HSE06 run on interstitial N near the interface of SiO2 on Si3N4, 1.7 Å into the amorphous SiO2 from interface 1, bonded to 3 Si at charge +1, bonded to 2 Si at charge -3 (remark: one site in one model; a metastable level; includes a wider rearrangement of the stack; the defect moves or rebonds away from this site; not converged with the cell's size; its depth differs with its charge; this method missed its lab check) finished: optical (vertical) transition level ε_opt(-2→-3) with respect to the valence band maximum of amorphous Si3N4 = 3.09 eV, E_relax after vertical transition (-2 → -3) = 1.32 eV, configuration-coordinate difference ΔQ between the -2 and -3 charge states = 3.1 amu^½ Å
TASK on r2SCAN geometries run on cubic SrTiO3 (Pm-3m) doped with H on 1.23% of the O sites (6.2×10²⁰ cm⁻³), periodic neutral impurities, r2SCAN lattice of the undoped host, spin-orbit coupling neglected (remark: not checked against measurements) finished: E_F relative to the CB edge (undoped host, rigid bands, equal number of added electrons) = 0.102 eV, rigid-band density of states at the Fermi level of the undoped host at the same electron concentration = 1e+22 per eV per cm³
RPBE-D3//r2SCAN+rVV10 run on MgCp2 adsorbed on bare Cu2O(111), adsorbed without dissociation, 0.81/nm² (remark: not checked against measurements; partly dissociated, with a bond stretched by over 18%; a bond of the surface opens) finished: E_ads (negative for stable adsorption) = -3.12 eV
r2SCAN on HSE06 geometries run on zinc-blende Si0.5Ge0.5, Mn_Si defect, an ordered alloy, charge 0, spin 3/2, about C3v symmetry, nucleus: Si with 4 Ge at 2.40 to 2.41 Å, 3.92 Å from the atom with the most spin, mean of 6 alike (remark: may be spin-contaminated; sensitive to the k-mesh) finished: atomic spin population (Voronoi partitioning) = -0.016 electrons
harmonic transition-state theory on RPBE//rev-vdW-DF2 run on reaction Rh(EtCp)(chd)* → Rh(cyclo[C(CHCH3)CHCHCHCH])(chd)* + H* on Rh(111) precovered with 7.6 CO per nm², 1.57 nm² cell, chd: 1,3-cyclohexadiene (remark: may be too fast, as any rise to the separated fragments isn't counted; the reactant is unbound in this method, so this means little) finished: log10 of the forward rate coefficient in s⁻¹ at 200 °C = 6.7, log10 of the forward rate coefficient in s⁻¹ at 300 °C = 7.7, log10 of the forward rate coefficient in s⁻¹ at 400 °C = 8.5
r2SCAN molecular dynamics run on initially bare amorphous HfO2, then modified (added HCl: 0.8 per nm²), recoil ejection of HfCl from the surface, kick along the outward normal to the group HfCl as a whole, which has 5 Hf-O bonds to the surface and whose Hf lies 2.21 Å below the highest atom, 1.19 nm² cell at 0 K, one trajectory after a recoil of 25.37 eV, the departing fragment being the kicked atoms with any ligands that hung on them, less any that have broken away (remark: may be off, as the trajectory didn't conserve energy well; a learned potential made the glass) finished: maximum force holding the departing fragment back = 7.70 eV/Å, rise of the departing fragment at the greatest force = 1.58 angstrom
rev-vdW-DF2//r2SCAN+rVV10 run on dried amorphous SiO2, with strained, exposed Si and 1.4 free OH per nm², reaction O-H* + InMe3 → O-InMe2* + CH4 (first ligand exchange), 1.45 nm² cell (remark: not checked against measurements; one patch of a glass that a learned potential made) finished: energy of reaction ΔE_r (reactants and products both separated) = -1.63 eV, pre-desorption reaction energy E_rxn (vs. separated reactants) = -1.75 eV, ΔE_des (gaseous product) = 0.12 eV
HSE06 run on H_i near the Al2O3/InP(001) interface with In termination, 0.7 Å into the amorphous Al2O3 from interface 2, the lower cation-terminated (001) face of InP against Al2O3, bonded to 1 O at charge +1, bonded to 1 In at charge -1 (remark: one site in one model) finished: total spin magnetisation in charge state -1 = 0.00 Bohr magnetons, d(H–In), shortest bond of the H atom, q = -1 = 1.712 angstrom, intrinsic atomic orbital charge, H atom, q = -1 = -0.15 e
RPBE//rev-vdW-DF2 run on reaction TiI4* → TiI3* + I* on Al-terminated γ-TiAl(110) precovered with 17.5 Al per nm², lateral cell area: 1.37 nm² (remark: it binds differently on the clean surface; DFT didn't follow the whole path; the clean surface's value is doubtful) finished: ΔΔE_TS (covered − clean, each vs. gas phase) = -0.61 eV
rev-vdW-DF2 run on NH3 on Ir(211) at an initial Cp coverage of 1.6 nm⁻², lateral cell area: 1.82 nm² finished: smallest bond length between N of the adsorbate and Ir of the surface = 2.15 angstrom, d_max(N-H) within the adsorbate = 1.03 angstrom
LAK on r2SCAN geometries run on GaAs:Hf (F-43m, N_Hf = 3.4×10²⁰ cm⁻³, 1.56% of Ga sites), periodic neutral impurities, r2SCAN lattice of the undoped host, spin-orbit coupling neglected (remark: not checked against measurements) finished: VBM energy of the doped crystal relative to the pristine VBM, after alignment at the host cores = -0.049 eV, valence-band-edge spectral weight after doping = 97 %, projection of the VBM state onto Hf = 1.2 %, valence-band-edge spin splitting ΔE_v (minority − majority) = 0.003 eV, CBM shift upon doping, with host-core alignment = 0.017 eV, remaining spectral weight at the bottom of the conduction band = 95 %
harmonic transition-state theory on r2SCAN+rVV10//rev-vdW-DF2 run on surface reaction Ti(CH3)Cl* → TiCl* + CH3* on C54 TiSi2(131) (Si/Ti termination, a < b < c setting) (remark: the same calculation in rev-vdW-DF2 missed its lab check on barriers; the surface itself rearranges) finished: log10 of the forward rate coefficient in s⁻¹ at 200 °C = 1.3, log10 of the forward rate coefficient in s⁻¹ at 300 °C = 3.4, log10 of the forward rate coefficient in s⁻¹ at 400 °C = 4.9, log₁₀(k_−1/s⁻¹), reverse step, per site with θ = 1 for each reacting adsorbate, T = 300 °C = 11.3